Calculated properties

Compound  System  Theory  Isotropic ¹¹B hyperfine coupling constant [MHz]  Axial part b of the boron-11 hyperfine tensor (where A∥ = a + 2b) [MHz]  CQ(¹¹B) [MHz]  N↑ − N↓ in the atom's Voronoi cell [electrons]
h-boron nitride  B monovacancy, at the measured lattice, charge -1, spin 1, about D3h symmetry, nucleus: B with 3 N at 1.43 to 1.45 Å, 3.81 Å from the atom with the most spin, mean of 3 alike  PBEsol on HSE06 geometries  -0.60  0.29  3.42  -0.002